Ag4AlSc5 [P4/mmm], -0.75% biaxial strain in the (100) plane; TM; density of states within about 0.2 eV of the Fermi energy 0.750 states/eV per atom
EuHg [Pm-3m], started as Pnma; HSE; magnetic moment per atom 3.62 μ_B/atom
ScInPbI6 [P312]; WC; elastic Debye temperature θ_D 84.16 K
C15 Co2Ti; RPA@PBEsol (remark: doubtful: it includes the strain energy of another functional's geometry); enthalpy of formation -0.22 eV per atom